formula & space group & method & remark & result \\
\hline
Cu2TaO4 & P-1, no. 2 & DFT-r2SCAN & - & highest magnetic moment on any atom 0.68 μB; saturation magnetization 0.06 T; lowest energy among non-FM spin configurations, referenced to FM -5 meV per magnetic atom \\
SrRhAl & P3m1, no. 156 & DFT-r2SCAN & the magnetic order is undecided & magnetic moment 0.01 μB per atom \\
Y6FeNi & P21/m, no. 11 & DFT-r2SCAN & - & magnetic moment 0.00 μB per atom \\
MgVCrCuZnSn & P1, no. 1 & DFT-r2SCAN & the magnetic order is undecided & highest magnetic moment on any atom 3.14 μB; saturation magnetization 0.00 T; abs(P(EF)) 0.00 %; lowest energy among non-FM spin configurations, referenced to FM -308 meV per magnetic atom \\